First-principles data

## CeCmO4 (R-3m)
r²SCAN results
G: 37 GPa
Young's modulus (Y): 104 GPa

## MoBi23As8Se24 (Cm, no. 8)
HSE results
computed electronic band gap: 0.51 eV

## Al4Ag27Ir (Pm-3m, no. 221), (111) facet
r²SCAN results
remark: on the IrAg15 side of (111), O next to Ag, H to Ir
dissociative adsorption barrier of gas-phase H2O (r2SCAN): 0.37 eV
r2SCAN activation energy for dissociation of adsorbed H2O: 0.73 eV
transition-state energy ETS for dissociative adsorption of H2O (r²SCAN): 0.37 eV
r2SCAN energy of H2O fragments coadsorbed on neighboring sites: -0.58 eV

## ZnCu4Y4Ca (P4/m, no. 83), (100) facet
r²SCAN results
surface energy per unit area: 1.09 J m⁻²

## GdGe39AsSe32S7 (P1, no. 1)
HSE results
computed electronic band gap: 1.62 eV

## Sc2Te3 (R-3m, no. 166)
HSE results
computed direct band gap: 1.93 eV
computed E_gap with SO coupling: 0.81 eV

## Ba3Zn3(TeO6)(PO4)2 (P321), (10-10) surface
band alignment in G0W0 (on r2SCAN's bands) results
E_vac − E_VBM (G0W0, lowest-energy surface): 7.29 eV
E_vac − E_CBM (G_0W_0): 1.33 eV

## AlCoYLaO6 (P21, no. 4), (100) facet, non-spin-polarized
r²SCAN results
surface energy per unit area: 1.66 J m⁻²

## Ta3Sc4C7 (R-3m, no. 166)
GGA-PBEsol results
ρ: 8.28 g/cc
energy relative to competing phases: 48 meV atom⁻¹
DOS at the Fermi level: 0.22 per eV per atom

## Tm7P3S6 (P-31m, no. 162)
r2SCAN+rVV10 results
volume: 23.1 Å³/atom

## BaSr4Sc10Zr10Sb10S5 (I4/m)
r²SCAN results
ρ: 5.50 g/cc
energy relative to competing phases: 45 meV atom⁻¹
cohesive energy: 4.87 eV atom⁻¹
DOS at the Fermi level: 0.66 per eV per atom

## Na3Ba2AgTe4 (P-3m1)
HSE results
computed direct band gap: 2.61 eV
computed E_gap with SO coupling: 2.34 eV